RPBE at r2SCAN's lattice gives the S–H complex (S_As–H_i) in gallium arsenide (GaAs) (charge 0, C3v symmetry) a H–Ga bond length at the defect (64-site supercell, single k-point) of 1.632 Å and an average distance between the defect S and its 3 neighbouring Ga atoms in a supercell of 64 lattice sites sampled at a single k-point of 2.390 Å.